Calculated properties

Formula & Space group & Theory & Remark & Result \\
\hline
FePtTe4 (iron platinum telluride) & #10 & HSE06 & - & theoretical electronic band gap 0.00 eV \\
AuTi4N2S & P-6m2 & r²SCAN & - & electronic density of states N(E$_{F}$) with SO coupling 0.70 per eV per atom \\
K$_{3}$Sm$_{2}$AcSe$_{6}$ & C2/m & HSE06 & 4f levels left out & theoretical electronic band gap 2.87 eV \\
NiInIO$_{6}$ & P4$_{2}$nm & r²SCAN & - & spacing between the uppermost valence band and the next one of like spin 0.00 eV \\
PdSnS$_{4}$ & C2/m & r2SCAN+rVV10 & - & B$_{0}$ 45 GPa \\
Li$_{2}$Sr$_{3}$Tl & P$\bar{3}$m1 & r²SCAN & - & minimum Li–Sr interatomic distance 3.46 Å; minimum Sr–Tl interatomic distance 3.50 Å \\
VOF (vanadium(III) oxyfluoride) & Pnma & r2SCAN+U & - & N$_{V}$ (300 K) 3e+20 cm^-3; spacing between the uppermost valence band and the next one of like spin 0.00 eV; ΔE to VB top of opposite spin 2.64 eV \\
Ba2Ir2In3Sn & Cm & r²SCAN & - & partial DOS of Ba 5d states at E$_{F}$ per eV and Ba atom 0.32; partial DOS of Ir 5d states at E$_{F}$ per eV and Ir atom 0.49; partial DOS of In 5s states at E$_{F}$ per eV and In atom 0.049; partial DOS of In 5p states at E$_{F}$ per eV and In atom 0.38; partial DOS of Sn 5s states at E$_{F}$ per eV and Sn atom 0.034; partial DOS of Sn 5p states at E$_{F}$ per eV and Sn atom 0.41 \\
PdGeTe$_{4}$ & Cmc2$_{1}$ & r2SCAN+rVV10 & - & average QTAIM atomic volume of Pd 18.8 Å^3; average QTAIM atomic volume of Ge 19.2 Å^3; average QTAIM atomic volume of Te 33.1 Å^3 \\
Sr$_{2}$CoAsN & P4/mmm & r²SCAN & - & ρλ product along the least favorable axis 28.1 ×10⁻¹⁶ Ω m² \\
Sc$_{3}$Ni$_{2}$Zn & P4/mmm & r²SCAN & - & ρλ product along the least favorable axis 20.1 ×10⁻¹⁶ Ω m² \\
Ba$_{2}$IrO$_{6}$ & P6$_{3}$mc & r²SCAN & - & average Ba Bader charge 1.65 e; average Ir Bader charge 2.53 e; average O Bader charge -0.97 e \\
KCeP2S6 & P21/c & r²SCAN & - & volume 24.5 Å^3/atom \\
NaIn2UCl6 (sodium indium uranium chloride) & #146 & r2SCAN+U & - & net magnetic moment μ 0.30 μB per atom \\
AlB2-type MgB2 & P6/mmm & r²SCAN & - & CIELAB lightness L* 78; CIE a* 6; b* (CIELAB color) 19; CIELAB chroma 20 \\
C11H16BrN & P21 & r2SCAN+rVV10 & - & hole eff. mass (b direction) 10 m_e; hole mass 2° off the bc-plane normal 16 m_e; hole effective mass m$_{h}$* at 2° from [001] 44 m_e \\